r²SCAN+U+rVV10 run on tetragonal MoBeOF₄ in P4/n, No. 85 finished: formation enthalpy = -2.91 eV/atom
DFT-r2SCAN run on tetragonal ZnGe₇As₂ in I-4m2, No. 119 finished: formation enthalpy = -0.08 eV/atom
r²SCAN+rVV10 run on HgZrHSCl in P3m1 finished: formation enthalpy = -1.23 eV/atom
r²SCAN+rVV10 run on tetragonal ordered Cd₀.₅Zn₀.₅SnSb₂ in I-4, No. 82 finished: formation enthalpy = -0.06 eV/atom